With r2SCAN molecular dynamics, we obtain for the recoil ejection of O from the surface of rearranged form of fluorinated wurtzite ZnO(10-10), with F (single recoil event of 7.284 eV, O knocked outward at 0° to the surface normal, starting 1.73 Å below the highest atom, 3 O-Zn bonds to the substrate, 1.34 nm² supercell at 0 K) an outward z-displacement of O at time 5.88 fs of 0.54 Å, an outward z-displacement of O at time 12.64 fs of 1.07 Å, an outward z-displacement of O at time 20.09 fs of 1.50 Å, an outward z-displacement of O at time 32.65 fs of 2.03 Å, an outward z-displacement of O at time 49 fs of 2.54 Å and an outward z-displacement of O at time 70 fs of 3.06 Å.

Calculations on Ti on Al's site in rhombohedral LaAlO3 [R-3c] (charge +1, atom: Al with 6 O at 1.88 to 1.91 Å, 3.8 Å from the defect) with HSE06 ΔSCF on r2SCAN geometries (remark: such values missed their lab check, which had only other elements) yield an Al 2p core-level binding energy shift from the defect-free crystal of 0.10 eV.